Calculations on the (010) face of orthorhombic NiGe (3.5 Å film) with DFT (PBE) yield a work function of 4.82 eV.

Calculations on A-type Lu2O3 in P-3m1 with r2SCAN meta-GGA yield a hole mass (harmonic mean over directions) of 0.938 m_e and a highest zone-centre vibration of the computed cell of 627.3 cm⁻¹.

With MACE-MPA-0 (machine-learned potential), we obtain for Sn substituting for Ti (next to 3 S and 3 Se) in Ti3SeS2 in Cm (1 in 18) a substitution energy of 3.78 eV.

Calculations on the (0001) face of 4H-Ge (20.0 Å film, hydrogen-capped) with HSEsol yield a computed band gap of 0.58 eV.

Calculations on an In-for-Bi substitution in a sheet of BiSbTe3 (1 in 4) with r2SCAN meta-GGA (remark: doubtful) yield an ionization energy of 5.29 eV.

With DFT (PBEsol), we obtain for PdSe in P4_2/m a lattice constant a of 6.713 Å and a lattice constant c of 6.913 Å. When PdSe (P42/m) is measured, a = 6.73, c = 6.91 Å (B34).

Calculations on the (10-10) face of HfNbAlC in P-3m1 (11.1 Å film) with DFT (PBE) yield a density of states within about 0.2 eV of the Fermi level of 0.587 states/eV per atom.

With revPBE, we obtain for the (110) surface of FeTi2S4 in C2/m (9.5 Å film) (remark: doubtful) a density of states within about 0.2 eV of the Fermi level of 0.679 states/eV per atom.

Calculations on the (100) face of Au4NI in I-4m2 (7.2 Å film) with r2SCAN meta-GGA yield an electron affinity of 3.69 eV.

Calculations on the (10-10) surface of Mo3CP2 in R32 (4.7 Å film) with MACE-MPA-0 (machine-learned potential) yield a surface energy of 1.94 J/m2.

Calculations on the (101) face of tetragonal PtS (6.0 Å film) with DFT (PBEsol) yield a work function of 5.53 eV.

With HSE06@PBE, we obtain for a 2D form of BiBr3 in C2/m (1 layer) a computed smallest direct gap of 3.925 eV.

With r2SCAN meta-GGA, we obtain for CoPtNi6Si8 in Pm a computed band gap of 0.00 eV.

Calculations on CoPtSi4 in R-3m with DFT (PBEsol) yield a density of states within about 0.2 eV of the Fermi level of 0.184 states/eV per atom.

With DFT (PBEsol), we obtain for the neutral Cl self-interstitial in La2NCl3 in Ibam (24-atom cell, from the pure elements) a defect formation energy of 0.58 eV.

With DFT (PBE), we obtain for the (111) face of L12 Pd3Au (4.5 Å film) a work function of 5.35 eV.